Computed values

formula & symmetry & case & theory & remark & γ_surf [J m⁻²] \\
\hline
CuMgCdInSe4 & I-4, No. 82 & (103)-oriented surface & r²SCAN+rVV10 & - & 0.65 \\
sodium orthoborate & P2_1/c, No. 14 & (10-2)-oriented surface & r2SCAN meta-GGA & - & 0.57 \\
Tl5Te2I & I4/mcm, No. 140 & (112)-oriented surface & r²SCAN+rVV10 & - & 0.32 \\
ReCoB & Pnma, No. 62 & (013)-oriented surface, treated as non-magnetic & r2SCAN meta-GGA & - & 3.12 \\
NaFe4N4 & P-3m1, No. 164 & (0001)-oriented surface & r2SCAN meta-GGA & - & 0.94 \\
SrAs2O6 & P-31m & (20-21) surface & r²SCAN+rVV10 & - & 1.03 \\
Ta20Os7Au3 & Amm2 & (001) surface & r2SCAN meta-GGA & - & 2.77 \\
spinel Lu2MgSe4 & - & (100)-oriented surface, alternate slab termination & r2SCAN meta-GGA & may be polar & 0.76 \\
CrTi2N4 & Fd-3m & (100) surface, another cut & r2SCAN meta-GGA & - & 1.25 \\
LiHg2GaS4 & I-4, No. 82 & (101)-oriented surface & r²SCAN+rVV10 & may be polar & 0.59 \\
LiSi2B & P4_2/nmc, No. 137 & (001)-oriented surface & r2SCAN meta-GGA & - & 1.56 \\
V12Cu3Ga4AlN4 & R3 & (12-32) surface & r2SCAN meta-GGA & - & 2.63 \\